Calculations on AlH2(N(CH3)3) adsorbed on the Rh (111) facet with rev-vdW-DF2 yield a net Bader charge on the adsorbate of 1.39 e, a work function change on adsorption (one adsorbate per 1.01 nm²) of -2.40 eV and a highest harmonic wavenumber of the adsorbate of 3043 cm-1.